Calculated properties

| Compound | Symmetry | Case | Theory | Remark | Result | measured |
|---|---|---|---|---|---|---|
| tetragonal Zr8N5 | P-4m2, #115 | - | r²SCAN+rVV10 | - | D(E) averaged from about 0.4 eV below to about 0.4 eV above E_F 0.469 states/eV per atom | - |
| orthorhombic KLaTi2O6 | Amm2, #38 | - | RPBE | - | electron band mass 0.96 m_0 | - |
| monoclinic Pb2SeTe | C2/m, #12 | C2/m order | PET-OMat-S (machine-learned potential) | - | E_f -0.5 eV atom⁻¹ | - |
| corundum-type indium oxide | - | - | PBEsol | - | softest optical mode frequency at q = 0 (negative if unstable) 121.8 1/cm | - |
| GeSi4C5 | P3m1 | - | optB88-vdW | - | electron band mass 0.39 m_0 | - |
| trigonal W2Se3Te | P3m1, #156 | - | PBE+D3(BJ) | - | harmonic average of the effective mass of holes over crystal directions 0.955 m_0 | - |
| trigonal Hg2SSe | P3m1, #156 | +2.4% biaxial strain in the (0001) plane | MACE-MPA-0 (machine-learned potential) | - | energy difference ΔE with respect to the unstrained lattice 7.370 meV/atom; average in-plane normal stress (+ tensile, − compressive) 1.674 GPa | - |
| Co2Cu | I4/mcm | - | LDA | - | D(E) averaged from about 0.2 eV below to about 0.2 eV above E_F 1.164 states/eV per atom; spin polarisation of the electronic states near the Fermi level -71.10 %; maximum spin magnetic moment on a single atom 1.588 Bohr magnetons | - |
| BiSbSe2Te | - | sheet, +1.5% biaxial strain in its plane | PET-OMat-S+D3(BJ) (machine-learned potential) | without LO-TO splitting | ω_max(Γ) 184 1/cm | - |
| Zn3SeTe2 | Imm2 | - | PBEsol | - | atomic volume 26 Å^3/atom | - |
| orthorhombic AlGaAsP | Pmm2, #25 | +1.2% biaxial strain in the (010) plane | r²SCAN+rVV10 | - | harmonic average of the effective mass of holes over crystal directions 0.245 m_0; energy difference ΔE with respect to the unstrained lattice 3.420 meV/atom; average in-plane normal stress (+ tensile, − compressive) 2.107 GPa | - |
| tetragonal AuMnSb | P4/nmm, #129 | - | MACE-MPA-0 (machine-learned potential) | - | elastic stiffness coefficient c11 69.07 GPa; elastic stiffness coefficient c12 74.42 GPa; elastic stiffness coefficient c13 47.00 GPa; elastic stiffness coefficient c33 84.17 GPa; elastic stiffness coefficient c44 6.86 GPa | - |
| trigonal MnMo2CoGe2 | P3m1, #156 | - | vdW-DF-cx | - | net magnetization 0.5 μ_B/atom | - |
| rhombohedral In2TeSe | R3m, #160 | - | rVV10 | - | atomic volume 34 Å^3/atom | - |
| wurtzite AlP | P63mc | - | PBEsol | - | softest optical mode frequency at q = 0 (negative if unstable) 99.08 1/cm; mean high-frequency relative permittivity 8.417 | AlP (F-43m): electronic permittivity = 7.54 |
| In2SbAs | P4mm | - | PBE+D3(BJ) | - | D_calc 6.919 g/cm^3; average nearest-neighbour interatomic distance 2.873 Å; a 4.706 Å; cell parameter along the c axis 4.620 Å; avg. NN distance at the As site (4 neighbors) 2.835 Å | - |
| tetragonal Fe7Co4Ni3 | P4/mmm, #123 | -2.25% uniaxial strain along [001] | EAM (force field) | - | energy difference ΔE with respect to the unstrained lattice 0.889 meV/atom; uniaxial tensile stress (negative in compression) -1.099 GPa | - |
| orthorhombic ErV2CoH6 | Amm2, #38 | - | LDA | not the ground state | net magnetization 0.2 μ_B/atom | - |
| MgZnSiO4 | I212121 | - | PBEsol+D3 | - | harmonic average of the effective mass of holes over crystal directions 3.175 m_0 | - |
| beta-GaAlO3 | - | - | PBEsol | - | a 12.11 Å; b lattice parameter 3.000 Å; cell parameter along the c axis 5.718 Å; D_calc 4.759 g/cm^3; average nearest-neighbour interatomic distance 1.808 Å; conventional-cell β 103.5 deg | - |
| TiMoRh3Co3 | P-4m2 | - | PBEsol | - | atomic volume 12 Å^3/atom | - |
| orthorhombic BaPbZr2O6 | Pmm2, #25 | +0.8% uniaxial strain along [001] | PBEsol | - | energy difference ΔE with respect to the unstrained lattice 0.465 meV/atom; uniaxial tensile stress (negative in compression) 1.306 GPa | - |
| 4H-silicon carbide | - | +1.6% uniaxial strain along [1-100] | PBEsol | - | a 3.118 Å; cell parameter along the c axis 10.08 Å; D_calc 3.169 g/cm^3; average nearest-neighbour interatomic distance 1.893 Å; distance from carbon to the closest atom in its first coordination shell 1.892 Å; maximum first-shell bond length around carbon 1.906 Å | unstrained SiC (4-layer polytype, P63mc): density = 3.18 g/cm³ (ceramic, sintered, mixed 4H/6H, powder with 0.38 wt% O); unstrained SiC (4H, P63mc): a = 3.08 Å (may contain about 1 at% Al, X-ray diffraction) |
| Pb2SSe | R-3m | - | PBE | - | E_f -0.6 eV atom⁻¹ | - |